Computed values

| Crystal | Case | Theory | Remark | Result |
|---|---|---|---|---|
| O vacancy near the interface of HfO2/SiO2 on Si(001) (model 2) | 0.3 Å into the amorphous HfO2 from interface 3, the second interface of SiO2 with HfO2, at a site bonded to 3 Hf, Fermi level at the VBM of Si, against O2 molecules | HISS | one site in one model; the defect moves or rebonds away from this site; not converged with the cell's size; a lower structure may be missing; not checked against measurements | E^f (q = +2) 2.82 eV |
| SiHCl2 adsorbed on the Co/Si-terminated (100) surface of CoSi at an acetylacetonate precoverage of 2.6 nm⁻² | 1.56 nm² cell, acac: acetylacetonate | RPBE//rev-vdW-DF2 | the same calculation in rev-vdW-DF2 missed its lab check on clean surfaces | formation energy referenced to gas-phase HCl, SiH4 and H2 -1.61 eV |